Simulation summary

With DFT-r2SCAN, we obtain for La₂In₂Si [Cmcm, orthorhombic] a volume of 28.3 A^3/atom.
Calculations on Sr₂Ir₃InGa₄ [P-4m2, tetragonal] with DFT-r2SCAN yield an Im ε_inter at ħω = 0.5 eV of 65, an Im ε_inter at ħω = 0.75 eV of 58, an Im ε_inter at ħω = 1 eV of 37, an Im ε_inter at ħω = 1.25 eV of 27, an Im ε_inter at ħω = 1.5 eV of 24 and an Im ε_inter at ħω = 2 eV of 18.
With DFT-r2SCAN, we obtain for ZnGaAlSe₄ [I-4, tetragonal] a r2SCAN band gap before spin-orbit correction of 2.26 eV.
Calculations on Sr₆PS₂Br₃ [C2/m, monoclinic] with r2SCAN+rVV10 yield an average Bader volume per Sr atom of 20.1 Å3, an average Bader volume per P atom of 40.8 Å3, an average Bader volume per S atom of 35.8 Å3 and an average Bader volume per Br atom of 38.9 Å3.
With DFT-r2SCAN, we obtain for Pd9PtCu2 [P4/mmm] (remark: metallic, and in good metals electrons carry most of the heat) a Pugh ratio (K/G) of 3.38, a longitudinal sound velocity of 4.58 km s⁻¹, a vt of 2.11 km s⁻¹, an average elastic wave velocity vm of 2.38 km s⁻¹, a Debye characteristic temperature of 290 K and a minimum lattice contribution to the thermal conductivity of 0.83 W/(m·K).
Calculations on C₁₅H₁₅BrO₃ [P2₁, monoclinic] with r2SCAN+rVV10 yield a mean Bader charge on carbon atoms of 0.19 e, a mean Bader charge on hydrogen atoms of 0.06 e, a mean Bader charge on oxygen atoms of -1.19 e and a mean Bader charge on bromine atoms of -0.05 e.
Calculations on LaYIr₂P₂O₂ [P4mm, tetragonal] with DFT-r2SCAN yield an unscreened Drude plasma energy of 3.43 eV, a lowest bare plasma energy over all polarisations of 0.57 eV, a lowest-energy plasmon of 16.57 eV, a solar-weighted absorptance of an optically thick sample of 64 %, a fraction of daylight transmitted by a 10-nm-thick film of 48 % and a width of the photon-energy range with hyperbolic dispersion of 0.57 eV.
With DFT-r2SCAN, we obtain for Al₂GeO₄(OH)₂ [C2/c, monoclinic] a number of electrons in occupied 2p states per O atom of 5.1, an oxygen 2p band centre (filled states only, valence band top at zero) of -2.46 eV, a number of electrons in occupied 1s states per H atom of 0.3 and a hydrogen 1s band centre (filled states only, valence band top at zero) of -5.88 eV.
Calculations on Ge2AsTe6 [C2/c] with r2SCAN+rVV10 yield a mean Bader charge on germanium atoms of 0.39 e, a mean Bader charge on arsenic atoms of 0.13 e and a mean Bader charge on tellurium atoms of -0.15 e.
Calculations on C₂H₇BaO₈P [P2₁/c, monoclinic] with r2SCAN+rVV10 yield a Pugh ratio (K/G) of 2.03, a longitudinal sound velocity of 4.47 km s⁻¹, a vt of 2.44 km s⁻¹, an average elastic wave velocity vm of 2.72 km s⁻¹, a Debye characteristic temperature of 374 K and a minimum lattice contribution to the thermal conductivity of 1.1 W/(m·K).
Calculations on Hf₃CoGa₃ [C2/m, monoclinic] with DFT-r2SCAN yield a Fermi-level density of states g(EF) in the presence of SOC of 0.55 per eV per atom.
Calculations on Pd₃Te₂Se₂ [C2/m, monoclinic] with DFT-r2SCAN yield an optical absorption per unit volume of a small spherical particle in water between 400 and 700 nm of 24 μm²/μm³ and an optical absorption per unit volume of a small spherical particle in water between 700 and 1350 nm of 3.2 μm²/μm³.